PBEsol+DMFT predicts that a (101̄0)-oriented MnTaGe surface (space group P6̄2m, no. 189) (d_slab = 22.2 Å) has a calculated bandgap of 0.00 eV.
HISS gives Sr₃NaSb₂H (space group Immm, no. 71) a calculated bandgap of 1.70 eV.
hybrid DFT (HSE06) gives a (010)-oriented Ag₄AuPd surface (space group C2/m, no. 12) (d_slab = 4.1 Å) a calculated bandgap of 0.00 eV.
hybrid DFT (HSE06) gives a (010)-oriented film of Cs₂HOCl (ca. 9 Å thick, in the ordered crystal's own setting, outermost Cs sites occupied by Rb) a calculated bandgap of 4.66 eV.
AM05 predicts that the (100) surface of PbSn4S5 (space group I4) (4.6 Å film) (remark: doubtful: the cells may differ in a second way, such as a distortion that only some of them made, so their differences needn't come from the stated change) has a calculated bandgap of 0.61 eV.
hybrid DFT (HSE06) gives Pt₂I₃Br₂Cl (space group P1, no. 1) a calculated bandgap of 1.01 eV.
hybrid DFT (HSE06) gives a (010)-oriented AgPt₂Ru₃ surface (space group Cm, no. 8) (d_slab = 6.8 Å) a calculated bandgap of 0.00 eV.
HSE06+D3(BJ) predicts that a freestanding sheet of Th₂S₂SeH₂ (space group R3̄m, no. 166) (3L) has a calculated bandgap of 3.55 eV.
r2SCAN+D3(BJ)-ATM gives a (112̄0)-oriented In₄CdSb₄S surface (space group R3m, no. 160) (d_slab = 6.8 Å) a calculated bandgap of 0.66 eV.
DFT (PBEsol) predicts that a (100)-oriented CoZrSi surface (space group P4/nmm, no. 129) (d_slab = 5.6 Å) has a calculated bandgap of 0.00 eV.
DFT (PBEsol) gives a (100)-oriented PdPtCo₂ surface (space group P4/nmm, no. 129) (d_slab = 5.3 Å) a calculated bandgap of 0.00 eV.
HISS+SOC gives a (010)-oriented Cd₃S₂Te surface (space group Fdd2, no. 43) (d_slab = 12.8 Å) a calculated bandgap of 2.40 eV.